Computed values

α-cristobalite SiO2(101) with 4.9 single silanols per nm², band of the bend of CH bonded to two C and Hf (mixed with the C-C stretch of CH bonded to two C and Hf; the 3rd highest in wavenumber of 6 such; 2 modes per cell) at the reacting site before the step O-Hf(C5H5)(NMe2)(OH)* + H2O → O-Hf(C5H5)(OH)2* + HNMe2 (earlier: HfCp(NMe2)3 binds at O-H and loses NMe2 as HNMe2, then H2O replaces the grafted group's NMe2 with OH, releasing HNMe2), 1.6 nm² cell by DFT-PBEsol (remark: not checked against measurements; rough, from few k-points) -> infrared intensity (per cell, summed over both in-plane directions) 2.2 km/mol